orthorhombic ordered Sc0.75Al0.25N (Cmmm, no. 65) was studied in LDA (remark: doubtful: the gap is so narrow that the bands may be crossed or inverted), where its computed E_gap equals 0.08 eV.
monoclinic V3ZrSi2Ge2 (Pm, no. 6) was studied in SevenNet-l3i5 (machine-learned potential) (remark: without LO-TO splitting), where its highest optical phonon frequency at Γ equals 437 cm⁻¹.